With HSE06 at r2SCAN's lattice, we obtain for a N–N defect pair (N(O)–N(O)) in rutile germanium dioxide (No. 136) (charge -1, C1 symmetry) an avg. N–Ge separation (3 Ge neighbours, N of the defect nearer to its closest Ge) of 1.826 Å and an average distance to 3 neighbouring Ge atoms from the defect N whose closest Ge is further away of 1.907 Å.